First-principles data

According to r2SCAN+rVV10, a C atom (in C5H2F5O2; bonded to 3 F and C) of reacted hexafluoroacetylacetone (enol) (split into C5H2F5O2 (on Al and N) and F (on Al)) on pristine AlN(10-10) (surface concentration Γ = 1.08 nm⁻²) (remark: other products may be lower) has a minimum C–F bond length of 1.30 Å, a maximum bond distance r_max(C–F) of 1.48 Å, an interatomic distance between bonded C atoms of 1.53 Å and a height above the topmost non-hydrogen atom of the adsorbate-free surface of 2.3 Å.
According to DFT (PBEsol), Pca2₁ Hf0.5Zr0.5O2 with Al on 9.38% and V on 9.38% of the cation sites (mechanically free, single Hf13Zr13Al3V3O64 SQS, monodomain, long axis as 1, polarization as 3, sign of P taken from the fluorite reference) (remark: not checked against measurements) has a d31 of -7.4 pm/V, a d32 of -1.6 pm/V, a d15 of -10.8 pm/V and a d24 of 8.1 pm/V.
At the r2SCAN molecular dynamics level, the recoil ejection of Ga from the surface of bare GaAs(110) (kick 25° from the outward normal at a random open azimuth to the Ga atom, which has 3 Ga-As bonds to the surface and lies 0.66 Å below the highest atom, 1.35 nm² cell at 0 K, one trajectory after a recoil of 6.752 eV) shows a normal translational energy En of Ga at time 128.36 fs of 1.36 eV, a normal translational energy En of Ga at time 154.63 fs of 1.03 eV and a normal translational energy En of Ga at time 188.46 fs of 0.83 eV.
According to PW6B95-D3(BJ)//ωB97X-D3(BJ), the gas-phase ligand-exchange reaction Ga(C2H5)F2 + Zn(C2H5)2 → Ga(C2H5)2F + Zn(C2H5)F (remark: not checked against measurements) has a ΔHr(T = 298 K) of -12.6 kJ mol⁻¹.
At the r2SCAN ΔSCF on r2SCAN+rVV10 geometries level, a C atom (bonded to 3 H and C; one of 3 alike) of intact adsorbed tBuOH on bare CoSi2(111), ending in a Si-Co-Si trilayer (coverage 0.91 per nm²) (remark: not checked against measurements) shows an initial-state part of the C 1s shift (relative to C bonded to 3 H and C in gaseous tBuOH, after adding the adsorbate-free surface's work function) of 1.64 eV.
At the harmonic transition-state theory on rev-vdW-DF2 level, the reaction TaHCp2(NH)* → TaHCp2* + NH* on N-terminated ε-TaN(10-11) (remark: this method missed its lab check on barriers; an adsorbate's ring lies on the surface, and has nearly left its metal) shows a common logarithm of the rate constant of the back reaction in s⁻¹ per site, at 300 °C and unit coverages of 2.5.
According to rev-vdW-DF2//r2SCAN+rVV10, the reaction O-SiH2Me* + H2O → O-SiHMe(OH)* + H2 (co-reactant's ligand exchange; following O-H* + SiH3Me → O-SiH2Me* + H2; the grafted Si is bonded to one O of the surface) on OH-covered a-SiO2 with 4.1 OH sites per nm² (simulation box cross-sectional area: 1.45 nm2) (remark: r2SCAN+rVV10 missed its lab check on barriers; one patch of a glass that a learned potential made) has a ΔE‡ relative to the adsorbed reactants of 1.23 eV, a TS energy relative to isolated reactants of 0.58 eV and an Ea,rev (from adsorbed products) of 1.83 eV.
According to r2SCAN meta-GGA, an O atom (bonded to 3 Ga; to 2 Ga without the defect; 2.61 Å from the defect) at interstitial H (charge -1; as H on metal; nearest metals Ga at 1.5 Å, Zn at 2.1 Å, Ga at 2.7 Å, Zn at 2.9 Å and Ga at 3.1 Å) in amorphous Ga-Zn-O with Ga:Zn = 1:1 (remark: not checked against measurements; a learned potential made the glass; usually not the lowest form at this charge; without the cell's charged background, about 0.2 eV higher per unit of positive charge; with the core hole its sign may differ) has an O 1s BE shift (initial state only) vs. mean O BE of the defect-free film of -0.92 eV and an initial-state O 1s core-level shift (CLS) from the same atom's binding energy in the pristine structure of -0.22 eV.
At the rev-vdW-DF2 level, an ordered monolayer of the phosphonic acid C8H19O3P (R-PO(OH)2 → RPO3H* + ½ H2, R = octyl) on bare Ru(10-10) (3.49 molecules per nm², 2 per cell) (remark: this kind of calculation missed its lab check; such tilts were far too large) shows an average angle between the molecular tails and the surface normal of 54 degrees.
At the binary-encounter-Bethe (BEB) theory on G0W0 levels//ωB97X-D3(BJ) level, gaseous InOBr (name: bromooxoindium) (remark: this method missed its lab check) shows a maximum total ionisation cross section by electron impact of 10.1 Å².
According to r2SCAN+rVV10, the reaction H2O → OH* + H* (dissociative adsorption) on bare β-Si3N4(0001) (simulation box cross-sectional area: 1.50 nm2) (remark: not checked against measurements) has a reaction energy from infinitely separated reactants to the product, best site found of -4.17 eV.
According to HSE06 hybrid DFT, Si-site C near the boundary between SiO2 and polar-face 4H-SiC (interface 2, 4H-SiC (000-1) (C face)/amorphous SiO2, d = 1.3 Å into the SiO2, site bonded to 4 O atoms) (remark: one site in one model; includes a wider rearrangement of the stack; involves a charge that breaks a bond of the interface's own; this method missed its lab check; includes rebonding) has a total mass-weighted displacement, 0/-2 of 14.6 amu^½ Å.
According to r2SCAN-D4/SMD//B3LYP-D4, the splitting of Ti(OH)3-OTi(OH)3 (model cluster for TiO2) at its Ti–O bond by the HF2⁻ anion together with the NH4⁺ cation in aqueous medium (with 3 extra waters treated explicitly, 1 mol L⁻¹ preassembled etchant, metal first coordinates the incoming group) (remark: this method missed its lab check; B3LYP-D4 and ωB97M-V disagree, so the saddle may be misplaced; the metal has fewer neighbors than in many solids, so may react far more easily than its film; the metal may hold too few waters; ωB97M-V's barriers on metals are below measured ones; forms with a further bridge, which can be much lower, were left out) has a log₁₀(k_TST/s⁻¹) per bond (25 °C, [preassociated etchant] = 1 M) of 3.8.
At the PBEsol at r2SCAN's lattice level, a vacancy of O next to interstitial H in wurtzite BeO (P63mc) (charge +1, C3v symmetry, local vibrational mode: the highest of 2, 2-fold degenerate) (remark: the H fills the vacancy; may lie within the host's longitudinal optical band) shows a harmonic wavenumber ν̃ of 1117 cm^-1.
At the ωB97M-V/SMD//B3LYP-D4 level, Si–Ge bond oxidation in Si(OH)3-GeH3 (SiGe model cluster) by aqueous ClO⁻ (extra explicit H2O: 3, etchant: 1 mol/L, mechanism: one-step oxidation) (remark: this method missed its lab check; the change with temperature is unreliable; only the oxidant's O transfer was searched, and its Cl transfer may be much faster; ωB97M-V's barriers for Ge and SiGe are far above those from measured etch rates) shows a Gibbs free energy barrier at 80 °C (largest rise from the reactants or any preceding minimum) of 47.7 kJ mol⁻¹ and a log10 of the Eyring rate constant per bond (s⁻¹) at 80 °C and 1 M etchant of 5.8.
According to r2SCAN+rVV10 on rev-vdW-DF2 geometries, an ordered monolayer of the phosphonic acid C4H11O3P (R-PO(OH)2 → RPO3H* + ½ H2, R = butyl) on bare TiC(100) (4.29 molecules per nm², 2 per cell) (remark: this kind of calculation missed its lab check; such changes were mostly too negative) has a coating-induced work function change of -0.17 eV.
According to rev-vdW-DF2//r2SCAN+rVV10, H2O2 adsorbed at the bare (001) face of monoclinic HfO2 (coverage 0.95 per nm², reacted: split into O2H (on Hf) and H (on O), 1 O-H bond opened) (remark: the surface is metastable, as it has a lower form; other products may be lower) has a reactive adsorption energy from the gas (negative if exothermic) of -2.89 eV.
According to RPBE, a Sb monomer on Au(111) (remark: the same calculation in r2SCAN+rVV10 missed its lab check on barriers) has a minimum activation energy for surface diffusion by hopping of 0.184 eV.
According to harmonic transition-state theory on rev-vdW-DF2, the reaction SiI3CH3* → CH3* + SiI3* on Si/Ti-terminated C54-TiSi2(131) (axes a < b < c) (remark: this method missed its lab check on barriers; an adsorbate has partly split; it probably has a faster way to split; only an estimate, as no saddle converged) has a log10 kf(200 °C) in s⁻¹ of 6.0, a log10 kf(300 °C) in s⁻¹ of 7.2 and a log10 kf(400 °C) in s⁻¹ of 8.0.
According to optB86b-vdW on r2SCAN geometries, molybdenum diffusion by exchange with a vacancy in ZrSi2 (Cmcm) (on Zr's site, paired with a Zr vacancy, axes c < a < b, rich limits from the pure elements or spontaneous vacancy formation, competing phases ignored) (remark: the same calculation in r2SCAN missed its lab check; an upper bound; diffusion in real samples may be far faster) has an activation energy of diffusion with equilibrium vacancies, Zr-rich of 7.75 eV and an activation energy of diffusion with equilibrium vacancies, Si-rich of 5.74 eV.
According to r2SCAN+rVV10//rev-vdW-DF2, the reaction Si3H8* + I* -> SiH3SiH2SiH2* + HI* on silicon-terminated Mo3Si(110) precovered with 5.9 I/nm² (slab area 1.35 × 10⁻¹⁴ cm² per cell) (remark: the same calculation in rev-vdW-DF2 missed its lab check on clean surfaces' barriers; it may split as it lands; the layer rearranges into a higher form than its reference, and a lower one may exist) has an E_act vs. separately adsorbed reactants of 2.08 eV.
At the DD-PBE0 on HSE06 geometries level, the magnesium-carbon pair (Mg_B–C_B) in zincblende BN (charge -1, spin 1/2, about C1 symmetry, nucleus: N with 1 C at 1.40 Å, 2 B at 1.50 to 1.54 Å and 1 Mg at 1.84 Å, 1.4 Å from the atom with the most spin) (remark: this charge is never the stable one) shows a ¹⁴N isotropic hyperfine coupling constant of -7.15 MHz, a ¹⁴N anisotropic hyperfine constant b (A∥ = a + 2b) of 1.18 MHz, a ¹⁴N nuclear quadrupole coupling constant of -4.41 MHz and a Voronoi spin population of the atom of 0.013 electrons.
According to HSE06 on r2SCAN+rVV10 geometries, Hf0.5Zr0.5O2 + 6.25 at.% Tb (cation basis), orthorhombic Pbca, antipolar, with 1.56% of O sites empty to balance the dopant charge (σ = 0, single SQS configuration, Hf15Zr15Tb2O63) (remark: not checked against measurements; 4f levels left out) has a calculated VBM–CBM gap (counting any defect levels) of 5.02 eV.
At the BEEF-vdW on rev-vdW-DF2 geometries level, an ordered monolayer of the alcohol C8H18O (R-OH → RO* + H*, R = octyl, H* on a surface anion) on bare rutile GeO2(110) (2.8 molecules per nm², 1 per cell) (remark: this kind of calculation missed its lab check; sensitive to the slab's thickness; such changes were mostly too negative) shows a work function shift ΔΦ on coating (vacuum-level step, excluding band bending) of -1.60 eV.
At the binary-encounter-Bethe (BEB) theory on G0W0 levels//ωB97X-D3(BJ) level, gaseous Ta(OH)3 (name: trihydroxotantalum) (remark: not checked against measurements) shows a maximum total ionisation cross section by electron impact of 12.5 Å² and an incident electron energy at maximum ionization cross section of 74 eV.
According to LAK on r2SCAN geometries, an In atom (bonded to 5 O; 2.99 Å from the defect) at interstitial H (charge -1; as a hydroxyl; nearest metals Ga at 2.5 Å, Ga at 2.6 Å, In at 2.8 Å, In at 3.0 Å and In at 3.1 Å) in amorphous In-Ga-O with In:Ga = 1:2 (remark: such values missed their lab check, which had only other elements; a learned potential made the glass; metals trap two of the electrons, and in HSE06 such forms are almost never as stable as charge +1; includes a lasting rearrangement of the glass) has a C_Q(¹¹⁵In) of 200 MHz.
According to rev-vdW-DF2, CH3CHCHC(CH3)O on Al/Ru-terminated RuAl(110) has a minimum adsorbate–surface C–Ru distance of 2.14 Å, a minimum adsorbate–surface O–Al distance of 1.94 Å, a minimum adsorbate–surface O–Ru distance of 2.22 Å, a longest intra-adsorbate C-C bond length of 1.51 Å and a d_C–O of the adsorbed species of 1.38 Å.
According to DD-r2SCAN, C on Si's site next to Te on Si's site in diamond cubic Si (Fd-3m) (in its lowest form at each charge) has a V_rel (q = 0) of -7.1 Å3, a dE_f/dε for biaxial strain in the (001) plane, tension positive, q = 0 of 55 meV/%, a strain sensitivity of the defect formation energy under [110] uniaxial tensile stress, signed minimum over orientations (q = 0) of -44 meV/% and a highest slope of formation energy vs. tensile strain among defect orientations, uniaxial stress along [110], charge 0 of 96 meV/%.
According to r2SCAN meta-GGA, an H atom (neighbours Ga at 1.62 Å (which has 3 O), Zn at 1.88 Å (3 O); nearest O at 2.55 and 2.72 Å) at an O vacancy holding one H (charge 0; as H on metal; the missing O was bonded to 2 Ga and 1 Zn; nearest metals Ga at 1.7 Å, Ga at 1.9 Å, Zn at 2.0 Å, Zn at 3.1 Å and Ga at 3.3 Å) in amorphous Ga-Zn-O with Ga:Zn = 2:1 (remark: a learned potential made the glass; it may ionize in a larger cell; this form is never the stable one in HSE06) has a s-projected atomic spin population (PAW sphere) of 0.025 electrons.
At the HSE06 ΔSCF on r2SCAN+rVV10 geometries level, a Cl atom (in Cl4W; bonded to W; accepting 2 H bonds from O; one of 4 alike) of the adsorbed product of the step O-H* + WCl5 → O-WCl4* + HCl on hydroxylated α-Al2O3(0001), with 15.3 bridging OH per nm² (coverage 0.73 per nm²) (remark: not checked against measurements; the product may have lower forms) shows a ΔBE(Cl 2p3/2) vs. Cl bonded to H in HCl(g) of -4.05 eV.
According to LAK on r2SCAN geometries, an O atom (bonded to 1 Ga and 2 Zn; 3.19 Å from the defect) at an O vacancy (charge 0; the missing O was bonded to 2 In and 2 Zn; nearest metals In at 1.5 Å, Zn at 1.8 Å, Zn at 2.2 Å, Ga at 3.0 Å and In at 3.1 Å) in amorphous In-Ga-Zn oxide (In:Ga:Zn = 1:1:4) (remark: such values missed their lab check; a learned potential made the glass) has a C_Q (e²qQ/h) of ¹⁷O of 3.71 MHz.
According to r2SCAN with half a core hole, an O atom (neighbours Ga at 1.82 Å (which has 4 O), In at 2.12 Å (6 O), In at 2.19 Å (5 O)) in amorphous In-Ga-Zn oxide (In:Ga:Zn = 1:2:1) (defect-free, quenched sample 8, 1 eV broadening, energy scale calibrated to ZnO's measured peak) (remark: not checked against measurements; a learned potential made the glass) has an O K-edge absorption cross section at the 1st of 3 peaks of 0.90 Mb, an O K-edge absorption cross section at the 2nd of 3 peaks of 1.09 Mb and an O K-edge XAS peak height (absolute cross section, 3rd of 3 peaks) of 0.45 Mb.